DFT-r2SCAN run on added K atom in a-Ti42Si8N50, initially placed in the largest voids and relaxed, averaged over sites (remark: a learned potential made the glass) finished: K Bader charge in the transition state for the lowest-barrier migration hop = 0.68 e, V_Bader(K) at the lowest-barrier saddle point = 14.9 Å³, magnetic moment of K at the saddle point of the jump with the lowest migration barrier = 0 μB, d_min(K–X), X = any atom, at the lowest-energy-barrier saddle point = 2.41 Å
DFT-r2SCAN run on PtAl2 [Fm-3m], K on Al's site finished: net Bader charge of potassium = 0.61 e, local magnetic moment on K = 0 μB, Ω_rel = 16.2 Å³, minimum K-Pt distance = 2.78 Å, minimum K-Al distance = 3.09 Å
DFT-r2SCAN run on Pd2Si [P-62m], K on Pd's site, the lowest of the inequivalent sites finished: net Bader charge of potassium = 0.66 e, local magnetic moment on K = 0 μB, Ω_rel = 19.0 Å³, minimum K-Pd distance = 2.80 Å, minimum K-Si distance = 3.04 Å